Calculated properties

DFT (PBEsol) gives BaPbN2C2S2Cl2 (space group Pm) (-1.6% uniaxial strain along [010]) a cell parameter a of 5.740 Å, a b-axis lattice constant of 4.353 Å, a cell parameter along the c axis of 8.656 Å, a crystal density of 4.138 g cm⁻³, a mean nearest-neighbor separation of 1.952 Å and a minimum first-shell coordination distance d_min of S of 1.621 Å.